{"formula": "gaseous RhOBr2", "case": "name: dibromooxorhodium", "xc": "B2GP-PLYP-D3(BJ)//ωB97X-D3(BJ)", "remark": "not checked against measurements", "vertical ionization potential [eV]": 9.80, "AIE [eV]": 9.77, "VEA [eV]": 2.64, "adiabatic electron affinity [eV]": 3.31}
{"formula": "gaseous Al(iBu)", "case": "name: isobutylaluminium", "xc": "ωB97M-V//ωB97X-D3(BJ)", "vertical ionization potential [eV]": 7.32, "AIE [eV]": 7.15}
{"formula": "gaseous GeO", "case": "name: germanium monoxide", "xc": "B2GP-PLYP-D3(BJ)//ωB97X-D3(BJ)", "vertical ionization potential [eV]": 11.32}
{"formula": "gaseous AlH(OH)2", "case": "name: hydridodihydroxoaluminium", "xc": "B2GP-PLYP-D3(BJ)//ωB97X-D3(BJ)", "remark": "not checked against measurements; an electronic state is unsure", "vertical ionization potential [eV]": 12.14}
{"formula": "gaseous SiCl2(OH2)", "case": "name: aquadichlorosilicon", "xc": "B2GP-PLYP-D3(BJ)//ωB97X-D3(BJ)", "remark": "not checked against measurements", "vertical ionization potential [eV]": 9.13, "AIE [eV]": 8.07, "AEA to a weakly bound anionic complex of fragments [eV]": 1.15, "vertical electron detachment energy of the weakly bound anionic fragment complex [eV]": 1.82}
{"formula": "gaseous Mo(CO)4(NMe3)", "case": "name: tetracarbonyl(trimethylamine)molybdenum", "xc": "PBE0-D3(BJ)//ωB97X-D3(BJ)", "remark": "not checked against measurements", "vertical ionization potential [eV]": 7.47, "ionization energy (adiabatic, cation rearranged) [eV]": 7.16, "VEA [eV]": 0.85, "adiabatic electron affinity [eV]": 1.14, "vertical photodetachment energy of the anion [eV]": 1.46}
{"formula": "gaseous WO2I", "case": "name: iododioxotungsten", "xc": "CCSD(T)//ωB97X-D3(BJ)", "remark": "not checked against measurements", "vertical ionization potential [eV]": 9.40, "AIE [eV]": 9.01, "adiabatic electron affinity [eV]": 2.62}
{"formula": "gaseous RhHCl", "case": "name: chlorohydridorhodium", "xc": "r²SCAN-D4//ωB97X-D3(BJ)", "remark": "not checked against measurements", "vertical ionization potential [eV]": 9.15, "ionization energy (adiabatic, cation rearranged) [eV]": 8.33, "VEA [eV]": 1.63, "adiabatic electron affinity [eV]": 2.15}
{"formula": "gaseous ZnMe2(OMe2)", "case": "name: (dimethyl ether)dimethylzinc", "xc": "r²SCAN-D4//ωB97X-D3(BJ)", "remark": "not checked against measurements", "vertical ionization potential [eV]": 8.50, "AIE [eV]": 7.67}
{"formula": "gaseous EtC≡CEt", "case": "name: 3-hexyne", "xc": "r²SCAN-D4//ωB97X-D3(BJ)", "remark": "this method's mean absolute error is over its lab check's limit", "vertical ionization potential [eV]": 9.00}
{"formula": "gaseous Mo(NtBu)2F2", "case": "name: bis(tert-butylimido)difluoromolybdenum", "xc": "r²SCAN-D4//ωB97X-D3(BJ)", "remark": "not checked against measurements", "vertical ionization potential [eV]": 8.54, "AIE [eV]": 7.86, "VEA [eV]": 0.09, "adiabatic electron affinity [eV]": 1.05, "vertical photodetachment energy of the anion [eV]": 1.68}
{"formula": "gaseous nPrCHO", "case": "name: butanal", "xc": "B2GP-PLYP-D3(BJ)//ωB97X-D3(BJ)", "vertical ionization potential [eV]": 10.02, "AIE [eV]": 9.81}
{"formula": "gaseous Rh(O)H", "case": "name: hydridooxorhodium", "xc": "ωB97M-V//ωB97X-D3(BJ)", "remark": "not checked against measurements", "vertical ionization potential [eV]": 9.30, "AIE [eV]": 9.11, "VEA [eV]": 1.64}
{"formula": "gaseous CF2BrI", "case": "name: bromodifluoroiodomethane", "xc": "PBE0-D3(BJ)//ωB97X-D3(BJ)", "vertical ionization potential [eV]": 9.90, "AIE [eV]": 9.73}
{"formula": "gaseous Al(tBu)3", "case": "name: tris(tert-butyl)aluminium", "xc": "PBE0-D3(BJ)//ωB97X-D3(BJ)", "vertical ionization potential [eV]": 7.87, "AIE [eV]": 7.21}
{"formula": "gaseous V(NEtMe)2", "case": "name: bis(ethylmethylamido)vanadium", "xc": "B2GP-PLYP-D3(BJ)//ωB97X-D3(BJ)", "remark": "not checked against measurements; spin-contaminated", "vertical ionization potential [eV]": 6.36}
{"formula": "gaseous Cu(hfac)(vtms)", "case": "name: (hexafluoroacetylacetonato)(vinyltrimethylsilane)copper", "xc": "PBE0-D3(BJ)//ωB97X-D3(BJ)", "remark": "not checked against measurements; the double hybrid and the other functionals disagree", "vertical ionization potential [eV]": 8.67, "AIE [eV]": 8.11}
{"formula": "gaseous RuOI", "case": "name: iodooxoruthenium", "xc": "ωB97M-V//ωB97X-D3(BJ)", "remark": "not checked against measurements; a ground state's spin is unsure; spin-contaminated; lacks the spin-orbit correction", "vertical ionization potential [eV]": 9.24}
{"formula": "gaseous IrO2I", "case": "name: iododioxoiridium", "xc": "CCSD(T)//ωB97X-D3(BJ)", "remark": "not checked against measurements", "vertical ionization potential [eV]": 9.61, "AIE [eV]": 9.63, "adiabatic electron affinity [eV]": 2.42}
{"formula": "gaseous TaF5(NH3)", "case": "name: amminepentafluorotantalum", "xc": "B2GP-PLYP-D3(BJ)//ωB97X-D3(BJ)", "remark": "not checked against measurements", "vertical ionization potential [eV]": 13.64, "IP_ad (cation is a complex of weakly interacting fragments) [eV]": 10.67, "adiabatic electron affinity [eV]": 0.30, "vertical photodetachment energy of the anion [eV]": 1.12}
{"formula": "gaseous Sn(NMe2)", "case": "name: (dimethylamido)tin", "xc": "CCSD(T)//ωB97X-D3(BJ)", "remark": "not checked against measurements", "vertical ionization potential [eV]": 6.33, "AIE [eV]": 6.31, "VEA [eV]": 0.47, "adiabatic electron affinity [eV]": 0.67, "vertical photodetachment energy of the anion [eV]": 0.86}
{"formula": "gaseous LaH(OMe)2", "case": "name: hydridodimethoxolanthanum", "xc": "ωB97M-V//ωB97X-D3(BJ)", "remark": "not checked against measurements", "vertical ionization potential [eV]": 8.34, "ionization energy (adiabatic, cation rearranged) [eV]": 6.98, "VEA [eV]": 0.34, "adiabatic electron affinity [eV]": 0.41, "vertical photodetachment energy of the anion [eV]": 0.52}
{"formula": "gaseous GeCl(OH)3", "case": "name: chlorotrihydroxygermane", "xc": "ωB97M-V//ωB97X-D3(BJ)", "remark": "not checked against measurements", "vertical ionization potential [eV]": 11.93, "AIE [eV]": 11.02, "adiabatic electron affinity [eV]": 0.88, "vertical photodetachment energy of the anion [eV]": 3.24}
{"formula": "gaseous nPr", "case": "name: propyl radical", "xc": "CCSD(T)//ωB97X-D3(BJ)", "remark": "not checked against measurements", "vertical ionization potential [eV]": 8.38, "ionization energy (adiabatic, cation rearranged) [eV]": 7.28}